DFT results

Task: estimate the rMS-RPBEl result for Au2Cu (Cmmm) (remark: doubtful: it includes the strain energy of another functional's geometry).
Answer: total energy with respect to the I4/mmm-ordered phase 10.82 meV per atom